At the B3LYP-D4/C-PCM with 12 explicit outer waters level, the uncharged aqueous species [RuF2(OH)(H2O)3] (octahedral structure, 2S + 1 = 2) shows an average Ru–F bond length of 2.010 Å, an average ruthenium–hydroxide bond distance of 1.970 Å, an average Ru–O distance to the coordinated water molecules of 2.104 Å, a number of hydrogen bonds accepted from the solute by outer-shell water molecules of 6 and a nHB accepted from outer-shell waters of 5.
At the B3LYP-D4/C-PCM with 12 explicit outer waters level, aqueous [RuF(OH)(H2O)4]⁺ (octahedral, doublet) shows an average Ru–F bond length of 1.992 Å, an average ruthenium–hydroxide bond distance of 1.974 Å, an average Ru–O distance to the coordinated water molecules of 2.098 Å, a number of hydrogen bonds accepted from the solute by outer-shell water molecules of 9 and a nHB accepted from outer-shell waters of 4.
At the B3LYP-D4/C-PCM with 12 explicit outer waters level, [RuOF5]− in water (S = 0 state in an octahedral environment) (remark: a closed shell was kept, though an open one is lower) shows an average Ru–F bond length of 1.917 Å, a mean distance from ruthenium to its oxo oxygen atoms of 1.620 Å, a number of hydrogen bonds accepted from the solute by outer-shell water molecules of 0.00 and a nHB accepted from outer-shell waters of 4.
At the B3LYP-D4/C-PCM with 12 explicit outer waters level, [RuF5(H2O)]2- in aqueous media (octahedral structure, 2S + 1 = 2) shows an average Ru–F bond length of 2.013 Å, an average Ru–O distance to the coordinated water molecules of 2.098 Å, a number of hydrogen bonds accepted from the solute by outer-shell water molecules of 2 and a nHB accepted from outer-shell waters of 9.